At the hybrid DFT (HSE06) level, pinchite (Hg5O4Cl2) shows a calculated width of the largest electronic gap close to EF of 1.428 eV and a calculated HOMO-LUMO gap of 1.428 eV.
According to hybrid DFT (HSE06), Pb2Sn3HgS6 in P1 has a calculated width of the largest electronic gap close to EF of 0.595 eV and a calculated HOMO-LUMO gap of 0.595 eV.
According to hybrid DFT (HSE06), vanadium substituting for Nb in foordite (SnNb2O6) (1 out of 8) has a calculated width of the largest electronic gap close to EF of 2.165 eV and a calculated HOMO-LUMO gap of 2.165 eV. Measurements on undoped SnNb2O6 (C2/c) find an optical gap of 2.3 eV (powder, diffuse reflectance).
According to HSE06+D3(BJ), a neutral S interstitial (S_i) in In8Te4Se3S in P3m1, trigonal (48-atom host supercell) has a calculated width of the largest electronic gap close to EF of 0.462 eV and a calculated HOMO-LUMO gap of 0.462 eV.
At the hybrid DFT (HSE06) level, a neutral Pt-site vacancy (V_Pt) in PtSnS in Pca21, orthorhombic (24-atom host supercell) shows a calculated width of the largest electronic gap close to EF of 0.296 eV and a calculated HOMO-LUMO gap of 0.296 eV.
At the BLYP+D3 level, Si substituting for Al (Si_Al) in Ga2AlPAs2 in C2, monoclinic (1 out of 6) shows a calculated width of the largest electronic gap close to EF of 1.118 eV and a calculated HOMO-LUMO gap of 0.000 eV.
According to B3LYP, GeHfO3 in R3m, rhombohedral has a calculated width of the largest electronic gap close to EF of 5.255 eV and a calculated HOMO-LUMO gap of 5.255 eV.
According to DFT (r2SCAN), P substituting for O in AlVO4 in F-43m (1 in 16) (remark: doubtful) has a calculated width of the largest electronic gap close to EF of 1.496 eV.
At the DFT-PBEsol level, B substituting for Ge in ZnGeO3 in Pnma (1 in 8) shows a calculated width of the largest electronic gap close to EF of 0.814 eV and a calculated HOMO-LUMO gap of 0.814 eV.
According to DFT (LDA), a sheet of SiP has a calculated width of the largest electronic gap close to EF of 1.356 eV and a calculated HOMO-LUMO gap of 1.356 eV.
At the hybrid DFT (HSE06) level, a neutral S vacancy in Li3TaSSe3 in R3m (32-atom cell) shows a calculated width of the largest electronic gap close to EF of 2.129 eV and a calculated HOMO-LUMO gap of 2.129 eV.
According to GW (G₀W₀@r2SCAN), Te substituting for Al in Al2O3 in Pbcn (12.5% Te) has a calculated width of the largest electronic gap close to EF of 1.613 eV and a calculated HOMO-LUMO gap of 1.491 eV. Experimentally, undoped Al2O3 (α (sapphire), R-3c) has a band gap of 8.8 eV.